First-principles data

CsKAs2O4 in C2; SevenNet-0 (machine-learned potential); lowest zone-center optical phonon frequency (negative if imaginary): 41.32 cm^-1
CrRu3 in Pm-3m; MACE-MPA-0 (machine-learned potential); V/N: 13.6 A^3/atom
Ga3Al2P2Sb3 in R3m; PBEsol; E_form: -0.22 eV per atom
MoNb2CN2 in I4/mmm; PBEsol+DMFT; calculated energy gap: 0.00 eV